First-principles data

Al2O3/Al0.25Ga0.75N(0001), O atom (bonded to 3 Al at 1.74 to 1.85 Å; 2.9 Å from the defect's centre; 1.3 Å into the amorphous Al2O3 from the interface at the N face (000-1) of Al0.25Ga0.75N) at an N dangling bond (backed by two Ga and one Al) with S in place of the N (charge 0; 0.6 Å into the Al0.25Ga0.75N from the interface at the N face (000-1) of Al0.25Ga0.75N) in a stack | PBEsol ΔSCF on HSE06 geometries (remark: atoms' shifts narrowly missed their lab check; one small model of the interface; the glass has partly ordered) | core-level O 1s binding-energy shift (relative to the mean line inside the amorphous Al2O3 without the defect): 0.36 eV | initial-state part of the O 1s shift (relative to the mean line inside the amorphous Al2O3 without the defect): 0.41 eV | final-state (screening) part of the O 1s shift (relative to the mean line inside the amorphous Al2O3 without the defect): -0.05 eV
a-In-Zn-O (cation ratio In:Zn = 2:1), O atom (neighbours Zn at 1.92 Å (which has 3 O), In at 2.06 Å (6 O), In at 2.09 Å (4 O); 2.63 Å from the defect) at an O vacancy (charge +2; the missing O was bonded to 3 In; nearest metals In at 2.4 Å, In at 2.5 Å, Zn at 2.8 Å, In at 3.2 Å and In at 3.4 Å) | LAK ΔSCF on r²SCAN geometries (remark: not checked against measurements; a learned potential made the glass; without the cell's charged background, about 0.2 eV higher per unit of positive charge) | core-level O 1s binding-energy shift (relative to its element's mean in the defect-free film): 0.45 eV
all-amorphous HfO2-on-InGaZnO4 stack, O atom (bonded to 1 Ga at 1.85 Å, 1 Zn at 1.96 Å and 1 In at 2.15 Å; 2.6 Å from the defect's centre; 5.2 Å into the amorphous InGaZnO4 from the interface) at an O vacancy (charge 0; 6.3 Å into the amorphous InGaZnO4 from the interface) in a stack | HSE06 ΔSCF (remark: atoms' shifts narrowly missed their lab check; one small model of the interface; includes a wider rearrangement of the stack) | core-level O 1s binding-energy shift (relative to the same atom without the defect): -0.22 eV
cubic Y2O3, H–Ca defect pair (H_i–Ca_Y), charge 0, on the Y site with 6 O at 2.28 Å, atom: O with 1 H at 0.99 Å, 3 Y at 2.34 to 2.62 Å, 1 Ca at 2.45 Å and 1 O at 2.80 Å, 1.0 Å from the defect | HSE06 ΔSCF on r²SCAN geometries (remark: such values missed their lab check) | core-level O 1s binding-energy shift (relative to the perfect crystal): 2.50 eV
amorphous In-Ga-Zn oxide (In:Ga:Zn = 2:3:1), O atom (neighbours Ga at 1.83 Å (which has 4 O), Zn at 1.95 Å (4 O), Zn at 1.98 Å (4 O); 2.85 Å from the defect) at an O vacancy with one H 3.9 Å away (charge -1; as H on metal; the missing O was bonded to 1 In, 2 Ga and 1 Zn; the metals nearest to the vacant site are Zn at 1.5 Å, Ga at 1.8 Å, Ga at 2.1 Å, Zn at 2.6 Å and In at 3.6 Å) | HSE06 ΔSCF on r²SCAN geometries (remark: not checked against measurements; a learned potential made the glass; metals trap two of the electrons, and in HSE06 such forms are almost never as stable as charge +1; without the cell's charged background, about 0.2 eV higher per unit of positive charge) | core-level O 1s binding-energy shift (relative to its element's mean in the defect-free film): -0.46 eV
bare anatase-phase TiO2 (101) substrate, O atom (bonded to H and C; donating an H bond to O) of intact adsorbed EtCOOH, at a coverage of 0.86/nm² | HSE06 ΔSCF on r²SCAN+rVV10 geometries (remark: not checked against measurements) | core-level O 1s binding-energy shift (relative to O bonded to H and C in gaseous EtCOOH): -1.01 eV
a-Al2O3 between two Mo(110) contacts (6.2 extra O/nm²), O atom (bonded to 1 Al at 1.76 Å and 2 Mo at 2.06 to 2.10 Å; 3.6 Å from the defect's centre; 1.9 Å into the amorphous Al2O3 from the electrode's outer plane) at interstitial C (in the electrode's outer plane) in a stack | r²SCAN ΔSCF (remark: atoms' shifts narrowly missed their lab check; one small model of the interface; the stack has a lower, rebuilt form; includes a wider rearrangement of the stack; the shift's zero is unsure by a few tenths of an eV) | core-level O 1s binding-energy shift (relative to the mean line 3 to 5.5 Å from the metal in the amorphous Al2O3 without the defect): -1.73 eV
amorphous Ga-Zn oxide (Ga:Zn = 1:5), O atom (neighbours Ga at 1.88 Å (which has 4 O), Zn at 1.94 Å (4 O), Zn at 2.05 Å (4 O), Zn at 2.27 Å (4 O); 2.79 Å from the defect) at an O vacancy (charge +2; the missing O was bonded to 4 Zn; nearest metals Zn at 2.1 Å, Zn at 2.6 Å, Zn at 2.7 Å, Zn at 2.8 Å and Zn at 3.4 Å) | HSE06 ΔSCF on r²SCAN geometries (remark: not checked against measurements; a learned potential made the glass; without the cell's charged background, about 0.2 eV higher per unit of positive charge) | core-level O 1s binding-energy shift (relative to its element's mean in the defect-free film): 0.22 eV